DFT results

With LDA on r2SCAN+rVV10 geometries, we obtain for a freestanding (101)-oriented tetragonal Hf$_{0.5}$Zr$_{0.5}$O$_2$ (P42/nmc) thin film with a thickness of 6 cation layers (indexed on a 3.6 × 3.6 × 5.2 Å cell, Hf and Zr in alternate planes, bare, doped with 2 Gd for Hf and 1 O vacancy per 45 Å² cell, dopants in the second cation layer) (remark: not checked against measurements) a solution energy (taking up bixbyite Gd2O3 and giving off monoclinic HfO2) of -0.791 eV per Gd and a change on doping in the vacuum-level step (face near the dopants minus far face) of -1.07 eV. Calculations on a slab model of the monoclinic HfO$_2$ ($\bar{1}$11) surface (P21/c, free-standing, 6 cation layers) (bare, doped with 2 Gd for Hf and 1 O vacancy per 44 Å² cell, dopants in the second cation layer) with r2SCAN on r2SCAN+rVV10 geometries (remark: not checked against measurements) yield a solution energy (taking up bixbyite Gd2O3 and giving off monoclinic HfO2) of 0.496 eV per Gd and a change on doping in the vacuum-level step (face near the dopants minus far face) of -0.02 eV.